Computed values

We ran DFT-r2SCAN on ordered InP₀.₂As₀.₈ (I-4m2, tetragonal) (-1.5% uniaxial strain along [110]) and found that its average transverse strain is 0.537 %.

We ran DFT-PBE on ordered Si₀.₅Ge₀.₅ (Pm, monoclinic) (+2% biaxial strain in the (001) plane, other dimensions held) and found that its mean biaxial stress (tension positive) is 3.547 GPa.

When Pb₂TiBeCd (P4/nmm, tetragonal) is calculated with r2SCAN+rVV10 (remark: doubtful), the near-Fermi-level density of states (DOS, window half-width ≈ 0.2 eV) is 0.414 states/eV per atom.

We ran HSE06@PBE on ordered Hf₀.₂₅Zr₀.₇₅O₂ (P1, triclinic) (-1.5% biaxial strain in the (001) plane) and found that its theoretical energy band gap is 5.73 eV.